Computed values

| crystal | theory | remark | activation barrier from the separately adsorbed reactants [eV] |
|---|---|---|---|
| reaction Ru(C2H5)Cp(CO)2* + H* → RuCp(CO)2* + C2H6* on Ru(10-15) | optB88-vdW//rev-vdW-DF2 | the same calculation in rev-vdW-DF2 missed its lab check; a much lower path may exist | 2.04 |
| Langmuir–Hinshelwood step N(CH$_3$)$_2$* + N$_2$H$_4$* → HN(CH$_3$)$_2$* + NH$_2$NH* on Mo(110) | optB88-vdW//rev-vdW-DF2 | the same calculation in rev-vdW-DF2 missed its lab check | 0.57 |